- spinel zinc gallium oxide, -0.8% strain applied along the [001] axis: GLLB-SC electron effective mass 0.29 m_0
- Si2CN4 (Aea2), -0.5% strain applied along the [010] axis: WC electron effective mass 0.94 m_0
- γ-trisilicon tetranitride, +0.8% strain applied along the [110] axis: r2SCAN electron effective mass 0.38 m_0 [expt.: Si3N4 (amorphous): electron mass = 0.5 m_e (film, approximate value)]
- CdAgF3 (Pm-3m): r2SCAN+SOC electron effective mass 0.46 m_0
- Zn3Cd2S3Te2 (R3m): r2SCAN electron effective mass 0.16 m_0
- C8H6Te2 (P21/c): r2SCAN+rVV10 (remark: doubtful) electron effective mass 3.40 m_0
- C2H12N12O4 (C2/c), at a pressure of 4 GPa: r2SCAN+D4 electron effective mass 7.28 m_0
- Cu4CdHgBr8 (Amm2): optB88-vdW electron effective mass 0.20 m_0